Simulation summary

* Gd2Ti4O11 [C2/c], (10-1) surface, ending in O over O and Gd, from the bulk band edges: DFT (r2SCAN) electron affinity χ 3.92 eV
* Zn₃TeSe₂ [Cc], (101) face, terminated by Zn over ZnTeSe₂, from the bulk band edges: r²SCAN+rVV10 electron affinity χ 3.92 eV
* CaFe₂Ti₂(PO₄)₆ [R3], (01-12) face, terminated by 2 O (out of CaO₃) over O, from the bulk band edges: DFT (r2SCAN) electron affinity χ 7.25 eV
* barium chromium oxide Ba₂CrO₄ [Pnma], (001) face, terminated by Ba over 2 O, from the bulk band edges: r²SCAN+U electron affinity χ 0.51 eV